Simulation summary

1. SrMgZnSi2 (space group P42/mmc): DFT (PBEsol) wavenumber of the lowest-lying optical phonon at the Brillouin zone centre (negative if imaginary) 81.89 1/cm
2. BaSr2CaMg4Co4Sn8 (space group I4/mmm): DFT (PBEsol) wavenumber of the lowest-lying optical phonon at the Brillouin zone centre (negative if imaginary) -41.26 1/cm
3. Ta6Al7 (space group R-3m): PET-OMat-S (machine-learned potential) wavenumber of the lowest-lying optical phonon at the Brillouin zone centre (negative if imaginary) 77.85 1/cm
4. monoclinic ferrocene (C10H10Fe): rVV10 wavenumber of the lowest-lying optical phonon at the Brillouin zone centre (negative if imaginary) 44.66 1/cm
5. TaPd7 (space group I4/mmm): EAM (force field) wavenumber of the lowest-lying optical phonon at the Brillouin zone centre (negative if imaginary) 89.47 1/cm
6. W2ZnC (space group R-3m): SevenNet-0 (machine-learned potential) (remark: doubtful: it relaxed to a cell whose proportions differ from the given one's by over 8%) wavenumber of the lowest-lying optical phonon at the Brillouin zone centre (negative if imaginary) 74.73 1/cm
7. L10 NiFe (space group P4/mmm), +2.25% uniaxial strain parallel to [110]: vdW-DF2 wavenumber of the lowest-lying optical phonon at the Brillouin zone centre (negative if imaginary) 145.0 1/cm
8. Ba2VO4 (space group I4/mmm): hybrid DFT (HSE06) wavenumber of the lowest-lying optical phonon at the Brillouin zone centre (negative if imaginary) -103.3 1/cm
9. Ca2HgO3 (space group Immm): MACE-MPA-0 (machine-learned potential) wavenumber of the lowest-lying optical phonon at the Brillouin zone centre (negative if imaginary) 65.12 1/cm
10. Y2Ru2Ga3 (space group C2/m): SevenNet-l3i5 (machine-learned potential) wavenumber of the lowest-lying optical phonon at the Brillouin zone centre (negative if imaginary) 80.68 1/cm
11. V3O (space group I-42m): DFT (PBEsol) wavenumber of the lowest-lying optical phonon at the Brillouin zone centre (negative if imaginary) 111.4 1/cm
12. CClF3 (space group Cmc21), under an applied pressure of 4 GPa: HSE06+D3 wavenumber of the lowest-lying optical phonon at the Brillouin zone centre (negative if imaginary) 51.58 1/cm
13. Cu5Zn4Pb (space group P4/mmm): PET-OMAD-S (machine-learned potential) wavenumber of the lowest-lying optical phonon at the Brillouin zone centre (negative if imaginary) 35.63 1/cm
14. MoIrCo (space group P21/m): MACE-MPA-0 (machine-learned potential) wavenumber of the lowest-lying optical phonon at the Brillouin zone centre (negative if imaginary) 117.0 1/cm
15. C6H8N2O2 (space group P21/c), at 4.5 GPa: rVV10 wavenumber of the lowest-lying optical phonon at the Brillouin zone centre (negative if imaginary) 70.42 1/cm
16. LiAu2F4 (space group Fd-3m): SevenNet-l3i5 (machine-learned potential) wavenumber of the lowest-lying optical phonon at the Brillouin zone centre (negative if imaginary) -154.2 1/cm
17. Hf4Se3S (space group C2): PET-OMat-S (machine-learned potential) wavenumber of the lowest-lying optical phonon at the Brillouin zone centre (negative if imaginary) 93.81 1/cm
18. SrRuAs (space group P4/nmm): r²SCAN+D3(BJ) wavenumber of the lowest-lying optical phonon at the Brillouin zone centre (negative if imaginary) 90.02 1/cm
19. LaHgGa (space group P63/mmc): PET-OMat-S (machine-learned potential) wavenumber of the lowest-lying optical phonon at the Brillouin zone centre (negative if imaginary) -96.21 1/cm
20. In2Ge (space group Fm-3m): WC wavenumber of the lowest-lying optical phonon at the Brillouin zone centre (negative if imaginary) 99.84 1/cm
21. Zr3NbIn2C2 (space group P3m1): DFT (PBEsol) wavenumber of the lowest-lying optical phonon at the Brillouin zone centre (negative if imaginary) 64.84 1/cm
22. Mg2Cd2S3Se (space group P4/mmm): MACE-MPA-0 (machine-learned potential) wavenumber of the lowest-lying optical phonon at the Brillouin zone centre (negative if imaginary) 44.27 1/cm
23. ScIrRuB2 (space group I-4m2): hybrid DFT (HSE06) wavenumber of the lowest-lying optical phonon at the Brillouin zone centre (negative if imaginary) 151.1 1/cm
24. NbPt7 (space group Fm-3m): PET-OMat-S (machine-learned potential) wavenumber of the lowest-lying optical phonon at the Brillouin zone centre (negative if imaginary) 53.11 1/cm
25. Mo2SSe3 (space group P3m1), -3% biaxial strain parallel to (0001): GFN1-xTB (tight binding) (remark: doubtful: it relaxed to a cell whose proportions differ from the given one's by over 8%) wavenumber of the lowest-lying optical phonon at the Brillouin zone centre (negative if imaginary) 20.11 1/cm
26. MgHg3SeTe3 (space group R3m): PET-MAD-S 1.6+D3(BJ) (machine-learned potential) wavenumber of the lowest-lying optical phonon at the Brillouin zone centre (negative if imaginary) 16.05 1/cm
27. CaPb4S5 (space group I4/m): PET-OMat-S (machine-learned potential) wavenumber of the lowest-lying optical phonon at the Brillouin zone centre (negative if imaginary) 47.74 1/cm
28. ScRh5Sb (space group P4/mmm): PET-MAD-S 1.6 (machine-learned potential) wavenumber of the lowest-lying optical phonon at the Brillouin zone centre (negative if imaginary) 89.54 1/cm
29. AgCu2AsSe4 (space group I-42m): hybrid DFT (HSE06) wavenumber of the lowest-lying optical phonon at the Brillouin zone centre (negative if imaginary) 27.19 1/cm
30. C18H10F3NO6S4 (space group P-1), under an applied pressure of 3 GPa: HSE06+D3(BJ) (remark: doubtful: the cell isn't fully relaxed) wavenumber of the lowest-lying optical phonon at the Brillouin zone centre (negative if imaginary) 26.22 1/cm
31. Al4N3P (space group Amm2): DFT (PBEsol) wavenumber of the lowest-lying optical phonon at the Brillouin zone centre (negative if imaginary) 145.2 1/cm
32. C3H3BrN2O3 (space group P21/m): rVV10 wavenumber of the lowest-lying optical phonon at the Brillouin zone centre (negative if imaginary) 38.69 1/cm